Simulation summary

Within r²SCAN, LaCu<sub>2</sub>In in Pmma, No. 51 is found to have a magnetisation of 0.021 T and a spin polarisation at Fermi level of -1 %. Within r²SCAN, FeCo3 in Pm-3m is found to have a magnetisation of 2.15 T and a spin polarisation at Fermi level of -54 %. Within r²SCAN, NiPt3Al in Cmcm is found to have a magnetisation of 0.20 T and a spin polarisation at Fermi level of -36 %. Within r²SCAN, Y2CoPt4Ge3 in P-4m2 is found to have a magnetisation of 0.14 T and a spin polarisation at Fermi level of -7 %. Pd5Pt in Cmmm was studied in r²SCAN, where its magnetisation equals 0.28 T and its spin polarisation at Fermi level equals -46 %. NiPd<sub>5</sub> in R32, No. 155 was studied in r²SCAN, where its magnetisation equals 0.37 T and its spin polarisation at Fermi level equals -74 %. Within r²SCAN, Co<sub>6</sub>NiRh in P-6m2, No. 187 is found to have a magnetisation of 1.61 T and a spin polarisation at Fermi level of -68 %. RaLaCo2O5 in C2/m was studied in r2SCAN+U, where its magnetisation equals 0.092 T. Fr2KGdI6 in Fm-3m was studied in r2SCAN+rVV10, where its magnetisation equals 0.16 T. Within r2SCAN+U, CaMn<sub>2</sub>PuO<sub>6</sub> in R3, No. 146 is found to have a magnetisation of 1.24 T and a spin polarisation at Fermi level of 100 %. Within r2SCAN+U+rVV10, Na<sub>2</sub>GaTiCl<sub>6</sub> in P1, No. 1 is found to have a magnetisation of 0.047 T. Within r²SCAN, Zr<sub>2</sub>Co<sub>2</sub>Pt in P4/mbm, No. 127 is found to have a magnetisation of 0.21 T and a spin polarisation at Fermi level of 10 %.